Calculations on the boron–magnesium complex (BAl–MgAl) in aluminum nitride with HSE06 hybrid DFT yield an E_bind (> 0 is attractive) for Fermi level at the valence band maximum of 0.50 eV, an E_bind (> 0 is attractive) for Fermi level in the middle of the gap of 0.12 eV, an E_bind (> 0 is attractive) for Fermi level at the conduction band minimum of 0.12 eV and an E_bind (> 0 is attractive) for neutral defects of 0.81 eV.

With r2SCAN with HSE06 band edges, we obtain for oxygen-site nitrogen (NO) in fergusonite lutetium niobate (space group C2/c, no. 15) (frac. coords [0.25, 0.03, 0.79], Wyckoff symbol 8f) a full width at half maximum of the emission band at room temperature for electron capture at charge 0 of 0.66 eV.